Computed values

According to rev-vdW-DF2, GeS₇Sb₄ (P3̄m1) has an effective mass of electrons of 0.20 mₑ.